Simulation summary

- orthorhombic BaAg in #62, r2SCAN-optimized geometry with lattice parameters b < c < a: r2SCAN + SOC + Boltzmann transport with a constant mean free path (remark: the same calculation in r2SCAN missed its lab check; the mean Hall coefficient's sign depends on the scattering that is assumed) ordinary low-field Hall coefficient R_H for B ∥ a at 295 K (negative for electrons) 0.379 ×10⁻¹⁰ m³/C, ordinary R_H at 295 K (H ∥ b, low-field limit, negative if electron-like) -6.22 ×10⁻¹⁰ m³/C, initial slope dρ_H/dB of the ordinary Hall resistivity at 295 K for B ∥ c (negative if electron-like) 0.090 ×10⁻¹⁰ m³/C, ordinary Hall coefficient R_0 in the weak-field limit at 295 K, averaged over directions (negative for electron-like carriers) -1.92 ×10⁻¹⁰ m³/C
- tetragonal YCuAs2 in #129, r2SCAN-optimized geometry: HSE06 + Boltzmann transport with a constant relaxation time (remark: the same calculation in r2SCAN missed its lab check on Hall coefficients for a constant mean free path; the mean Hall coefficient's sign depends on the scattering that is assumed; so anisotropic that a polycrystal's value can lie far from the mean; numerically unsure, as it hardly conducts in one direction) ordinary low-field Hall coefficient R_H for B ∥ a at 295 K (negative for electrons) -9.17 ×10⁻¹⁰ m³/C, initial slope dρ_H/dB of the ordinary Hall resistivity at 295 K for B ∥ c (negative if electron-like) 0.584 ×10⁻¹⁰ m³/C, ordinary Hall coefficient R_0 in the weak-field limit at 295 K, averaged over directions (negative for electron-like carriers) -5.92 ×10⁻¹⁰ m³/C
- orthorhombic ScNiP in #62, at the r2SCAN equilibrium geometry, lattice constants ordered b < a < c: PBEsol + Boltzmann transport with a constant mean free path (remark: the same calculation in r2SCAN missed its lab check; its Fermi surface is small, so slight doping could change this greatly; the mean Hall coefficient's sign depends on the scattering that is assumed; so anisotropic that a polycrystal's value can lie far from the mean) ordinary low-field Hall coefficient R_H for B ∥ a at 295 K (negative for electrons) -273 ×10⁻¹⁰ m³/C, ordinary R_H at 295 K (H ∥ b, low-field limit, negative if electron-like) -0.051 ×10⁻¹⁰ m³/C, initial slope dρ_H/dB of the ordinary Hall resistivity at 295 K for B ∥ c (negative if electron-like) 154 ×10⁻¹⁰ m³/C, ordinary Hall coefficient R_0 in the weak-field limit at 295 K, averaged over directions (negative for electron-like carriers) -39.7 ×10⁻¹⁰ m³/C
- antiperovskite Y3TlC, r2SCAN-optimized geometry: r2SCAN + Boltzmann transport with a constant mean free path (remark: this method missed its lab check; its Fermi surface is small, so slight doping could change this greatly) ordinary Hall effect (OHE) coefficient at 295 K (weak field, negative for electrons) -255 ×10⁻¹⁰ m³/C
- orthorhombic Sr2Pt2Cd in #71, r2SCAN-optimized geometry with lattice parameters a < b < c: r2SCAN + SOC + Boltzmann transport with a constant mean free path (remark: the same calculation in r2SCAN missed its lab check; a component's sign depends on the scattering that is assumed) ordinary low-field Hall coefficient R_H for B ∥ a at 295 K (negative for electrons) -0.347 ×10⁻¹⁰ m³/C, ordinary R_H at 295 K (H ∥ b, low-field limit, negative if electron-like) -2.72 ×10⁻¹⁰ m³/C, initial slope dρ_H/dB of the ordinary Hall resistivity at 295 K for B ∥ c (negative if electron-like) -1.25 ×10⁻¹⁰ m³/C, ordinary Hall coefficient R_0 in the weak-field limit at 295 K, averaged over directions (negative for electron-like carriers) -1.44 ×10⁻¹⁰ m³/C
- Hg3Tl in Pm-3m, r2SCAN structure: r2SCAN + SOC + Boltzmann transport with a constant relaxation time (remark: the same calculation in r2SCAN missed its lab check on Hall coefficients for a constant mean free path) ordinary Hall effect (OHE) coefficient at 295 K (weak field, negative for electrons) -4.47 ×10⁻¹⁰ m³/C
- B1 lutetium monosulfide: r2SCAN + Boltzmann transport with electron-phonon scattering (remark: this method missed its lab check on Hall coefficients for a constant mean free path; the phonons aren't converged) ordinary Hall effect (OHE) coefficient at 295 K (weak field, negative for electrons) -2.07 ×10⁻¹⁰ m³/C, 295 K carrier Hall mobility (phonon scattering only) 7.9 cm²/Vs
- orthorhombic LuPt2Si in #62, r²SCAN geometry, cell setting with c < b < a: PBEsol + Boltzmann transport with a constant relaxation time (remark: the same calculation in r2SCAN missed its lab check on Hall coefficients for a constant mean free path) ordinary low-field Hall coefficient R_H for B ∥ a at 295 K (negative for electrons) -4.17 ×10⁻¹⁰ m³/C, ordinary R_H at 295 K (H ∥ b, low-field limit, negative if electron-like) -3.08 ×10⁻¹⁰ m³/C, initial slope dρ_H/dB of the ordinary Hall resistivity at 295 K for B ∥ c (negative if electron-like) -1.91 ×10⁻¹⁰ m³/C, ordinary Hall coefficient R_0 in the weak-field limit at 295 K, averaged over directions (negative for electron-like carriers) -3.05 ×10⁻¹⁰ m³/C
- hexagonal SrZn5 in #191, r2SCAN-optimized geometry: LAK + Boltzmann transport with a constant relaxation time (remark: the same calculation in r2SCAN missed its lab check on Hall coefficients for a constant mean free path) ordinary low-field Hall coefficient R_H for B ∥ a at 295 K (negative for electrons) 0.461 ×10⁻¹⁰ m³/C, initial slope dρ_H/dB of the ordinary Hall resistivity at 295 K for B ∥ c (negative if electron-like) 1.14 ×10⁻¹⁰ m³/C, ordinary Hall coefficient R_0 in the weak-field limit at 295 K, averaged over directions (negative for electron-like carriers) 0.686 ×10⁻¹⁰ m³/C
- trigonal Y2CH2 in #164, r2SCAN-optimized geometry: PBEsol + Boltzmann transport with a constant mean free path (remark: the same calculation in r2SCAN missed its lab check; the mean Hall coefficient's sign depends on the scattering that is assumed) ordinary low-field Hall coefficient R_H for B ∥ a at 295 K (negative for electrons) -22.8 ×10⁻¹⁰ m³/C, initial slope dρ_H/dB of the ordinary Hall resistivity at 295 K for B ∥ c (negative if electron-like) -13.9 ×10⁻¹⁰ m³/C, ordinary Hall coefficient R_0 in the weak-field limit at 295 K, averaged over directions (negative for electron-like carriers) -19.9 ×10⁻¹⁰ m³/C
- LaRh2Si2 in I4/mmm, r2SCAN structure: HSE06 + Boltzmann transport with a constant relaxation time (remark: the same calculation in r2SCAN missed its lab check on Hall coefficients for a constant mean free path; a component's sign depends on the scattering that is assumed) ordinary low-field Hall coefficient R_H for B ∥ a at 295 K (negative for electrons) 5.63 ×10⁻¹⁰ m³/C, initial slope dρ_H/dB of the ordinary Hall resistivity at 295 K for B ∥ c (negative if electron-like) 4.52 ×10⁻¹⁰ m³/C, ordinary Hall coefficient R_0 in the weak-field limit at 295 K, averaged over directions (negative for electron-like carriers) 5.26 ×10⁻¹⁰ m³/C
- B2 LuIr in #221, r2SCAN-optimized geometry: HSE06 + Boltzmann transport with a constant mean free path (remark: the same calculation in r2SCAN missed its lab check; the mean Hall coefficient's sign depends on the scattering that is assumed) ordinary Hall effect (OHE) coefficient at 295 K (weak field, negative for electrons) 2.27 ×10⁻¹⁰ m³/C
- orthorhombic Li4Ba3Sb4 in #71, r2SCAN-optimized geometry with lattice parameters a < b < c: r2SCAN + SOC + Boltzmann transport with a constant relaxation time (remark: the same calculation in r2SCAN missed its lab check on Hall coefficients for a constant mean free path; without dispersion, so weakly bound layers or chains may lie too far apart; its Fermi surface is small, so slight doping could change this greatly; it has a gap, or nearly one, in some functional, so may be no metal; a component's sign depends on the scattering that is assumed; so anisotropic that a polycrystal's value can lie far from the mean) ordinary low-field Hall coefficient R_H for B ∥ a at 295 K (negative for electrons) 124 ×10⁻¹⁰ m³/C, ordinary R_H at 295 K (H ∥ b, low-field limit, negative if electron-like) 840 ×10⁻¹⁰ m³/C, initial slope dρ_H/dB of the ordinary Hall resistivity at 295 K for B ∥ c (negative if electron-like) 83.0 ×10⁻¹⁰ m³/C, ordinary Hall coefficient R_0 in the weak-field limit at 295 K, averaged over directions (negative for electron-like carriers) 349 ×10⁻¹⁰ m³/C
- CaZn5 in P6/mmm, r2SCAN structure: LAK + Boltzmann transport with a constant mean free path (remark: the same calculation in r2SCAN missed its lab check) ordinary low-field Hall coefficient R_H for B ∥ a at 295 K (negative for electrons) 1.75 ×10⁻¹⁰ m³/C, initial slope dρ_H/dB of the ordinary Hall resistivity at 295 K for B ∥ c (negative if electron-like) 0.556 ×10⁻¹⁰ m³/C, ordinary Hall coefficient R_0 in the weak-field limit at 295 K, averaged over directions (negative for electron-like carriers) 1.35 ×10⁻¹⁰ m³/C
- BaBi3 in Pm-3m, r2SCAN structure: LAK + Boltzmann transport with a constant relaxation time (remark: the same calculation in r2SCAN missed its lab check on Hall coefficients for a constant mean free path; without dispersion, so weakly bound layers or chains may lie too far apart; the lattice has imaginary phonons at 295 K in one or more functionals) ordinary Hall effect (OHE) coefficient at 295 K (weak field, negative for electrons) 1.32 ×10⁻¹⁰ m³/C
- Hf3Si2 in P4/mbm, r2SCAN structure: HSE06 + Boltzmann transport with a constant mean free path (remark: the same calculation in r2SCAN missed its lab check; a component's sign depends on the scattering that is assumed) ordinary low-field Hall coefficient R_H for B ∥ a at 295 K (negative for electrons) -0.223 ×10⁻¹⁰ m³/C, initial slope dρ_H/dB of the ordinary Hall resistivity at 295 K for B ∥ c (negative if electron-like) 2.02 ×10⁻¹⁰ m³/C, ordinary Hall coefficient R_0 in the weak-field limit at 295 K, averaged over directions (negative for electron-like carriers) 0.523 ×10⁻¹⁰ m³/C
- orthorhombic ZrNiSi in #62, at the r2SCAN equilibrium geometry, lattice constants ordered b < a < c: r2SCAN + SOC + Boltzmann transport with a constant mean free path (remark: the same calculation in r2SCAN missed its lab check) ordinary low-field Hall coefficient R_H for B ∥ a at 295 K (negative for electrons) -110 ×10⁻¹⁰ m³/C, ordinary R_H at 295 K (H ∥ b, low-field limit, negative if electron-like) 5.21 ×10⁻¹⁰ m³/C, initial slope dρ_H/dB of the ordinary Hall resistivity at 295 K for B ∥ c (negative if electron-like) 49.0 ×10⁻¹⁰ m³/C, ordinary Hall coefficient R_0 in the weak-field limit at 295 K, averaged over directions (negative for electron-like carriers) -18.7 ×10⁻¹⁰ m³/C
- NiAs-type CuSn in #194, r2SCAN-optimized geometry: PBEsol + Boltzmann transport with a constant relaxation time (remark: the same calculation in r2SCAN missed its lab check on Hall coefficients for a constant mean free path) ordinary low-field Hall coefficient R_H for B ∥ a at 295 K (negative for electrons) -0.479 ×10⁻¹⁰ m³/C, initial slope dρ_H/dB of the ordinary Hall resistivity at 295 K for B ∥ c (negative if electron-like) -0.768 ×10⁻¹⁰ m³/C, ordinary Hall coefficient R_0 in the weak-field limit at 295 K, averaged over directions (negative for electron-like carriers) -0.576 ×10⁻¹⁰ m³/C
- alpha-ThSi2-type LaGe2 in I41/amd, r2SCAN structure: r2SCAN + Boltzmann transport with a constant relaxation time (remark: this method missed its lab check on Hall coefficients for a constant mean free path) ordinary low-field Hall coefficient R_H for B ∥ a at 295 K (negative for electrons) -1.94 ×10⁻¹⁰ m³/C, initial slope dρ_H/dB of the ordinary Hall resistivity at 295 K for B ∥ c (negative if electron-like) -8.35 ×10⁻¹⁰ m³/C, ordinary Hall coefficient R_0 in the weak-field limit at 295 K, averaged over directions (negative for electron-like carriers) -4.07 ×10⁻¹⁰ m³/C
- γ-ZrNiH3, r2SCAN cell and atomic positions, with b > c > a: r2SCAN + SOC + Boltzmann transport with a constant mean free path (remark: the same calculation in r2SCAN missed its lab check; a component's sign depends on the scattering that is assumed) ordinary low-field Hall coefficient R_H for B ∥ a at 295 K (negative for electrons) -0.700 ×10⁻¹⁰ m³/C, ordinary R_H at 295 K (H ∥ b, low-field limit, negative if electron-like) 1.33 ×10⁻¹⁰ m³/C, initial slope dρ_H/dB of the ordinary Hall resistivity at 295 K for B ∥ c (negative if electron-like) 1.95 ×10⁻¹⁰ m³/C, ordinary Hall coefficient R_0 in the weak-field limit at 295 K, averaged over directions (negative for electron-like carriers) 0.859 ×10⁻¹⁰ m³/C
- orthorhombic SrAg in #62, r2SCAN-optimized geometry with lattice parameters b < c < a: r2SCAN + SOC + Boltzmann transport with a constant mean free path (remark: the same calculation in r2SCAN missed its lab check) ordinary low-field Hall coefficient R_H for B ∥ a at 295 K (negative for electrons) 4.25 ×10⁻¹⁰ m³/C, ordinary R_H at 295 K (H ∥ b, low-field limit, negative if electron-like) -2.20 ×10⁻¹⁰ m³/C, initial slope dρ_H/dB of the ordinary Hall resistivity at 295 K for B ∥ c (negative if electron-like) -0.012 ×10⁻¹⁰ m³/C, ordinary Hall coefficient R_0 in the weak-field limit at 295 K, averaged over directions (negative for electron-like carriers) 0.679 ×10⁻¹⁰ m³/C
- orthorhombic Nb3B3C in #63, relaxed using the r2SCAN functional, c the shortest axis and b the longest: r2SCAN + SOC + Boltzmann transport with a constant relaxation time (remark: the same calculation in r2SCAN missed its lab check on Hall coefficients for a constant mean free path; so anisotropic that a polycrystal's value can lie far from the mean) ordinary low-field Hall coefficient R_H for B ∥ a at 295 K (negative for electrons) -6.73 ×10⁻¹⁰ m³/C, ordinary R_H at 295 K (H ∥ b, low-field limit, negative if electron-like) -2.59 ×10⁻¹⁰ m³/C, initial slope dρ_H/dB of the ordinary Hall resistivity at 295 K for B ∥ c (negative if electron-like) -4.92 ×10⁻¹⁰ m³/C, ordinary Hall coefficient R_0 in the weak-field limit at 295 K, averaged over directions (negative for electron-like carriers) -4.75 ×10⁻¹⁰ m³/C
- tetragonal YPt2Si2 in #129, r2SCAN-optimized geometry: r2SCAN + Boltzmann transport with a constant mean free path (remark: this method missed its lab check) ordinary low-field Hall coefficient R_H for B ∥ a at 295 K (negative for electrons) 0.811 ×10⁻¹⁰ m³/C, initial slope dρ_H/dB of the ordinary Hall resistivity at 295 K for B ∥ c (negative if electron-like) 1.30 ×10⁻¹⁰ m³/C, ordinary Hall coefficient R_0 in the weak-field limit at 295 K, averaged over directions (negative for electron-like carriers) 0.976 ×10⁻¹⁰ m³/C
- hexagonal Zr3Al3C5 in #194, r2SCAN-optimized geometry: HSE06 + Boltzmann transport with a constant mean free path (remark: the same calculation in r2SCAN missed its lab check; so anisotropic that a polycrystal's value can lie far from the mean; numerically unsure, as it hardly conducts in one direction) ordinary low-field Hall coefficient R_H for B ∥ a at 295 K (negative for electrons) -4.60 ×10⁻¹⁰ m³/C, initial slope dρ_H/dB of the ordinary Hall resistivity at 295 K for B ∥ c (negative if electron-like) -6.43 ×10⁻¹⁰ m³/C, ordinary Hall coefficient R_0 in the weak-field limit at 295 K, averaged over directions (negative for electron-like carriers) -5.21 ×10⁻¹⁰ m³/C